Simulation summary

L21 Mn₂TiAl was studied in revTPSS, where its average volume per atom equals 13 Å³ per atom.
manganese cobalt germanide (MnCoGe) (space group #46) was studied in r²SCAN, where its average volume per atom equals 13 Å³ per atom.
Within r²SCAN+U, titanium vanadium oxide (Ti₃V₂O₉) (space group #15) is found to have an average volume per atom of 10 Å³ per atom.
Within optB86b-vdW, BiSb₃Te₆ (space group #166) is found to have an average volume per atom of 33 Å³ per atom.
lithium manganese antimonide (Li₃Mn₃Sb₂) (space group #8) was studied in r²SCAN, where its average volume per atom equals 17 Å³ per atom.
Within r²SCAN, dysprosium erbium sulfide (Dy₆ErS₈) (space group #225) is found to have an average volume per atom of 22 Å³ per atom.
Sc₂Si₄O₁₁ (space group #15) was studied in r²SCAN, where its average volume per atom equals 11 Å³ per atom.
As2SeS2 (space group C2/c) was studied in r²SCAN+rVV10, where its average volume per atom equals 26 Å³ per atom.
Ba6Hf5TiO18 (space group Cmmm) was studied in r²SCAN, where its average volume per atom equals 14 Å³ per atom.
Zr₃B₄Se (space group #166) was studied in r²SCAN, where its average volume per atom equals 13 Å³ per atom.
Within HSE06, CsCuGeSe₃ (space group #70) is found to have an average volume per atom of 37 Å³ per atom.
Na₃Li₂SrNbNiAs₄ (space group #1) was studied in r²SCAN, where its average volume per atom equals 21 Å³ per atom.
Within r²SCAN+D4, monoclinic vanadium ditelluride is found to have an average volume per atom of 26 Å³ per atom.
Within r²SCAN, magnesium cadmium zinc arsenide (MgCdZn₂As₄) (space group #4) is found to have an average volume per atom of 21 Å³ per atom.
LuSb₃O₆ (space group #148) was studied in r²SCANh, where its average volume per atom equals 16 Å³ per atom.
Within r²SCAN, Sc₄SiN₃ (space group #194) is found to have an average volume per atom of 13 Å³ per atom.
Within r²SCAN, Mg2ZrAlB8 (space group P6/mmm) is found to have an average volume per atom of 9 Å³ per atom.
Within r²SCAN+rVV10, Ca₂AlGeO₆ (space group #14) is found to have an average volume per atom of 10 Å³ per atom.
Within r²SCAN+rVV10, RbB₄N₄ (space group #164) is found to have an average volume per atom of 18 Å³ per atom.
Cs₂KGaOS₂ (space group #14) was studied in r²SCAN, where its average volume per atom equals 29 Å³ per atom.
Within r²SCAN, Ca₁₂Al₈Sb₁₅As (space group #6) is found to have an average volume per atom of 29 Å³ per atom.
Within r²SCAN, the Cs-Ag compound CsAg (space group #221) is found to have an average volume per atom of 44 Å³ per atom.
lithium bismuth selenide (LiBiSe₂) (space group #156) was studied in r²SCAN+rVV10, where its average volume per atom equals 26 Å³ per atom.
Sc₃O₂S₂ (space group #166) was studied in r²SCAN+rVV10, where its average volume per atom equals 15 Å³ per atom.